DFT results

Within r²SCAN+rVV10, the reaction CH2* → CH* + H* (decomposition of an adsorbed fragment; the group's H moves to a surface Si atom that is two bonds from its site) bridging the two atoms of one dimer (Si and Si) on clean Si(001)-(2×1) apart from the reaction site (2.36 nm² simulation cell) is found to have a r(H-Si), bond formed, in the product geometry of 1.49 Å.